DFT results

Ru4PdNi3Si4 (space group Pm), -1% uniaxial strain along [010] by DFT-r2SCAN → volume per atom 12.4 Å³ per atom
SnZnAg6 (space group #25), under an applied pressure of 5 GPa by DFT-r2SCAN → calculated energy gap 0.00 eV
In7Cu3Ni4 (space group #156), under an applied pressure of 20 GPa by DFT-PBEsol (remark: doubtful) → volume per atom 14.9 Å³ per atom
Cs2SBr3I3 (space group #160) by LAK (remark: doubtful: it includes the strain energy of another functional's geometry) → enthalpy of formation -0.97 eV per atom